We ran SevenNet-0+D3(BJ) (machine-learned potential) on trigonal ordered Cd₀.₃₇₅Zn₀.₆₂₅S₀.₇₅Te₀.₂₅ (space group P3m1, #156) (-0.8% biaxial strain in the (0001) plane) and found that its ΔE vs. the undeformed cell is 0.936 meV atom⁻¹ and its average of the two in-plane principal stresses (tension taken as positive) is -0.802 GPa.
When hexagonal Mg-Ir-Pt-Al compound Mg₄IrPtAl₂ (space group P6̄m2, #187) (+1% biaxial strain in the (0001) plane) is calculated with HSE (remark: doubtful), the ΔE vs. the undeformed cell is 2.488 meV atom⁻¹.
We ran PET-OMat-S+D3(BJ) (machine-learned potential) on tetragonal ordered Sc₂Si₀.₅Ge₀.₅O₅ (space group I4̄m2, #119) (+4.5% shear strain between [110] and [001]) and found that its ΔE vs. the undeformed cell is 6.464 meV atom⁻¹ and its shearing stress (τ) is 3.668 GPa.
We ran r²SCAN on rhombohedral barium zirconium nitride (BaZrN₂) (space group R3̄m, #166) (+1.6% biaxial strain in the (10-10) plane, other dimensions held) and found that its ΔE vs. the undeformed cell is 8.927 meV atom⁻¹ and its average of the two in-plane principal stresses (tension taken as positive) is 5.671 GPa.
We ran PET-OMAD-S (machine-learned potential) on monoclinic ordered In₀.₃Ga₀.₁Al₀.₆As₀.₆Sb₀.₄ (space group C2, #5) (+1% uniaxial strain along [100]) and found that its ΔE vs. the undeformed cell is 0.464 meV atom⁻¹ and its uniaxial stress (tension positive) is 0.539 GPa.
We ran GGA-PBEsol on rhombohedral nickel zinc oxide (Ni₃ZnO₇) (space group R3̄, #148) (+2% biaxial strain in the (0001) plane) and found that its ΔE vs. the undeformed cell is 8.118 meV atom⁻¹ and its average of the two in-plane principal stresses (tension taken as positive) is 6.630 GPa.
We ran GGA-PBEsol on tetragonal Zr₂N₂O (space group I4/mmm, #139) (+2% biaxial strain in the (100) plane) and found that its ΔE vs. the undeformed cell is 7.810 meV atom⁻¹ and its average of the two in-plane principal stresses (tension taken as positive) is 3.725 GPa.
When inverse spinel magnesium orthotitanate (space group Imma, #74) (+3% biaxial strain in the (010) plane, other dimensions held) is calculated with MACE-MPA-0 (machine-learned potential), the ΔE vs. the undeformed cell is 21.05 meV atom⁻¹ and the average of the two in-plane principal stresses (tension taken as positive) is 9.463 GPa.
When CuTi2Sb3 (space group P-4m2) (+3.6% shear strain between [100] and [001]) is calculated with PET-OMAD-S (machine-learned potential), the ΔE vs. the undeformed cell is 3.784 meV atom⁻¹ and the shearing stress (τ) is 1.704 GPa.
When monoclinic yttrium sulfide (Y₅S₆) (space group C2/m, #12) (+3.38% shear strain between [010] and [001]) is calculated with PET-OMat-S (machine-learned potential), the ΔE vs. the undeformed cell is 3.575 meV atom⁻¹ and the shearing stress (τ) is 1.489 GPa.
We ran PET-OMAD-S (machine-learned potential) on monoclinic ordered Sr₂Mg₀.₅Zn₀.₅Sb₂ (space group Cm, #8) (-1.5% biaxial strain in the (001) plane) and found that its ΔE vs. the undeformed cell is 3.106 meV atom⁻¹ and its average of the two in-plane principal stresses (tension taken as positive) is -1.078 GPa.
When tetragonal ordered Cd₀.₅Zn₀.₅GeAs₂ (space group I4̄, #82) (-0.8% uniaxial strain along [001]) is calculated with optPBE-vdW, the ΔE vs. the undeformed cell is 0.260 meV atom⁻¹ and the uniaxial stress (tension positive) is -0.392 GPa.
We ran r²SCAN on orthorhombic Fe-Ir-Co compound FeIr₂Co (space group Pmmn, #59) (+2% biaxial strain in the (001) plane, other dimensions held) (remark: doubtful) and found that its ΔE vs. the undeformed cell is 18.38 meV atom⁻¹ and its average of the two in-plane principal stresses (tension taken as positive) is 10.72 GPa.
We ran MACE-MPA-0 (machine-learned potential) on tetragonal Zr-Au compound ZrAu₄ (space group I4/m, #87) (+2% biaxial strain in the (001) plane) and found that its ΔE vs. the undeformed cell is 4.180 meV atom⁻¹ and its average of the two in-plane principal stresses (tension taken as positive) is 1.735 GPa.
We ran PET-OMAD-S (machine-learned potential) on monoclinic calcium cadmium niobium oxide (CaCdNb₄O₁₂) (space group C2/m, #12) (-1% uniaxial strain along [010]) and found that its ΔE vs. the undeformed cell is 0.701 meV atom⁻¹ and its uniaxial stress (tension positive) is -1.705 GPa.
When monoclinic titanium tin sulfide (Ti₄SnS₁₀) (space group C2/m, #12) (+3.6% biaxial strain in the (001) plane, other dimensions held) is calculated with r2SCAN+D3(BJ), the ΔE vs. the undeformed cell is 15.71 meV atom⁻¹ and the average of the two in-plane principal stresses (tension taken as positive) is 3.417 GPa.